When the (100) surface of LaNiAgSi2 in P4/nmm (4.2 Å film) is calculated with WC, the work function Φ is 2.80 eV.

When the (0001) surface of Ta2MoCo9 in P-3m1 (18.6 Å film) is calculated with OFR2, the work function Φ is 4.98 eV.

When the (11-20) surface of BaZnGa in P63/mmc (6.5 Å film) is calculated with r2SCAN+SOC, the work function Φ is 2.92 eV.

We ran DFT (r2SCAN) on the (110) surface of Co2PtCu2 in Immm (8.4 Å film) and found that its work function Φ is 5.05 eV.

We ran SCAN+rVV10 on the (110) surface of Zr2MoAu in P4/mmm (9.6 Å film) and found that its work function Φ is 4.26 eV.

When a (10-11)-oriented surface of Pt2Ag3 in R-3m (film 7.2 angstroms in thickness) is calculated with hybrid DFT (HSE06), the work function Φ is 4.69 eV.

When a (110)-oriented surface of NiSbTe in P213 (film 8.9 angstroms in thickness) is calculated with DFT-PBEsol, the work function Φ is 4.51 eV.

When the (010) surface of Au2GeBi2 in P-1 (12.0 Å film) is calculated with vdW-DF3-opt1, the work function Φ is 4.32 eV.

We ran hybrid DFT (HSE06) on the (10-10) surface of BaMgAu in P-62m (14.0 Å film) and found that its work function Φ is 2.25 eV.

When a (010)-oriented surface of TiCoNi4Al4 in Cm (film 4.1 angstroms in thickness) is calculated with r2SCAN+rVV10, the work function Φ is 4.82 eV.

We ran hybrid DFT (HSE06) on the (10-10) surface of Hf6GeAs2 in P-62m (12.4 Å film) and found that its work function Φ is 3.85 eV.

We ran hybrid DFT (HSE06) on the (100) surface of BaAuAl2Ge in I4mm (11.1 Å film) and found that its work function Φ is 3.36 eV.

We ran DFT (r2SCAN) on a (100)-oriented surface of Ni3B in Cmcm (film 5.4 angstroms in thickness) and found that its work function Φ is 4.88 eV.

When a (10-11)-oriented surface of Co2Al3 in R-3m (film 4.7 angstroms in thickness) is calculated with DFT (LDA), the work function Φ is 4.10 eV.

When a (0001)-oriented surface of Ag6Al in R-3 (film 4.7 angstroms in thickness) is calculated with hybrid DFT (HSE06), the work function Φ is 4.36 eV.

We ran DFT-PBEsol on a (101)-oriented surface of TbTi2Ga4 in I4/mmm (film 12.6 angstroms in thickness) and found that its work function Φ is 4.45 eV.

When a (100)-oriented surface of Ca2Au2Zn in P4/mbm (film 3.7 angstroms in thickness) is calculated with hybrid DFT (HSE06), the work function Φ is 2.86 eV.

We ran DFT (r2SCAN) on a (101)-oriented surface of RuAl2 in I4/mmm (film 11.7 angstroms in thickness) (remark: doubtful) and found that its work function Φ is 4.39 eV.

We ran DFT-PBEsol on a (001)-oriented surface of Pt2Ni5Ga2 in C2/m (film 11.0 angstroms in thickness) and found that its work function Φ is 5.12 eV.

We ran DFT (LDA) on a (001)-oriented surface of ScGe3 in Cmcm (film 5.7 angstroms in thickness) and found that its work function Φ is 4.29 eV.

We ran hybrid DFT (HSE06) on a (001)-oriented surface of SrRhAs in P213 (film 13.0 angstroms in thickness) and found that its work function Φ is 3.40 eV.

We ran vdW-DF2 on a (110) slab of CoPt2Cu (thickness ~8 Å, Al replacing the outermost Co atoms) and found that its work function Φ is 5.32 eV.

We ran SG4 on a (0001)-oriented surface of Au2Sn3 in P63/mmc (film 19.7 angstroms in thickness) and found that its work function Φ is 4.08 eV.

When the (100) surface of RhAg2F8 in C2/m (9.6 Å film) is calculated with r2SCAN-L (remark: doubtful), the work function Φ is 7.18 eV.